| Crystal | Symmetry | Case | Functional | Remark | Result |
|---|---|---|---|---|---|
| Pb4H6Cl10Si4 | #2 | -3.6% [100] uniaxial strain, lateral dimensions fixed | r2SCAN+D3(BJ) | - | strain energy per atom 2.125 meV per atom; σ (uniaxial, tension positive) -0.779 GPa |
| La6UO12 | #148 | +1.5% biaxial (0001) strain at constant perpendicular cell length | r²SCAN | - | strain energy per atom 6.895 meV per atom; half-trace of the in-plane stress tensor (compression negative) 4.225 GPa |
| Sn3Si3N8 | C2 | +1.5% uniaxial strain along [001], other dimensions held | PBEsol | - | strain energy per atom 1.855 meV per atom; σ (uniaxial, tension positive) 3.544 GPa |
| CSi5 | #155 | +1% biaxial (0001) strain at constant perpendicular cell length | Tersoff (force field) | - | strain energy per atom 3.147 meV per atom; half-trace of the in-plane stress tensor (compression negative) 3.117 GPa |
| β-NbPt3 | - | -3.6% (010) biaxial strain | PET-OMat-S (machine-learned potential) | - | strain energy per atom 55.17 meV per atom; half-trace of the in-plane stress tensor (compression negative) -14.79 GPa |
| MgPb3Sn2S6 | #156 | -1.5% (0001) biaxial strain | SevenNet-0 (machine-learned potential) | - | strain energy per atom 2.143 meV per atom; half-trace of the in-plane stress tensor (compression negative) -0.924 GPa |
| Pt7Cu | #225 | +3% (001) biaxial strain | r²SCAN | doubtful | strain energy per atom 19.76 meV per atom |
| Cu6Fe2SnS8 | P-4m2 | +3% biaxial strain in the (001) plane, other dimensions held | PET-OMat-S (machine-learned potential) | not the ground state | strain energy per atom 13.63 meV per atom; half-trace of the in-plane stress tensor (compression negative) 3.701 GPa |